First-principles data

With DFT-LDA, we obtain for Pd2CuSn4 intermetallic [R-3m] (remark: doubtful) a density of states within about 0.2 eV of the Fermi level of 0.375 states/eV per atom. Calculations on BePd2 [I4/mmm] with r2SCAN meta-GGA yield a density of states within about 0.2 eV of the Fermi level of 0.304 states/eV per atom, a mean Fermi velocity of 8.570 10⁵ m/s, a Drude plasma energy (mean over directions) of 7.140 eV, a Drude plasma energy (in the basal plane) of 7.393 eV, a Drude plasma energy (along c) of 6.604 eV and a resistivity times mean free path, ρλ (mean over directions) of 9.233 10⁻¹⁶ Ω m². With MN15-L, we obtain for BaMg2In2 intermetallic [I4/mmm] a density of states within about 0.2 eV of the Fermi level of 0.537 states/eV per atom. Calculations on NbPtSi (niobium platinum silicide) [P4/nmm] with rMS-RPBEl yield a density of states within about 0.2 eV of the Fermi level of 0.466 states/eV per atom. With WC, we obtain for TaNbGe (tantalum niobium germanide) [Fmmm] (under uniaxial strain of +1% in the [001] direction) a density of states within about 0.2 eV of the Fermi level of 0.671 states/eV per atom. With DFT (PBEsol), we obtain for InAu2Sb (indium gold antimonide) [Pmmm] (remark: doubtful) a density of states within about 0.2 eV of the Fermi level of 0.386 states/eV per atom. Calculations on LaCuZn2 intermetallic [R3m] (in the LaPtZn2 lattice) with r2SCAN meta-GGA yield a density of states within about 0.2 eV of the Fermi level of 0.710 states/eV per atom, a mean Fermi velocity of 3.713 10⁵ m/s, a Drude plasma energy (mean over directions) of 4.145 eV, a Drude plasma energy (in the basal plane) of 4.684 eV, a Drude plasma energy (along c) of 2.768 eV and a resistivity times mean free path, ρλ (mean over directions) of 15.45 10⁻¹⁶ Ω m². With optB88-vdW, we obtain for Fe2Co3Si (iron cobalt silicide) [P-3m1] a density of states within about 0.2 eV of the Fermi level of 0.997 states/eV per atom, a spin polarisation near the Fermi level of -62.55 % and a largest spin moment on one atom of 2.704 μB.